amorphous InGaZnO4 (cooled at 270 K/ps), O atom (neighbours Ga at 1.91 Å (which has 4 O), Ga at 1.91 Å (3 O), Zn at 2.06 Å (4 O), In at 2.39 Å (6 O); 3.64 Å from the defect) at an O vacancy holding one H (charge 0; as H on metal; the missing O was bonded to 1 In, 1 Ga and 2 Zn; nearest metals Ga at 1.8 Å, Zn at 2.1 Å, In at 2.4 Å, Zn at 2.6 Å and Ga at 2.6 Å)
functional: r2SCAN meta-GGA
remark: a learned potential made the glass; this form is never the stable one in HSE06
net s spin on the atom (in its PAW sphere): 0.003 electrons
net p spin on the atom (in its PAW sphere): 0.048 electrons